Simulation summary

r²SCAN+rVV10 run on brucite Mg(OH)2 (P-3m1) finished: theoretical E_g^dir = 5.25 eV
HSE06 run on CuGaSnS₄ (I4̄) finished: theoretical E_g^dir = 2.22 eV, bandgap calculated with spin–orbit coupling (SOC) = 2.22 eV, crystal density = 4.07 g/cm3, energy above the convex hull of competing phases = 30 meV per atom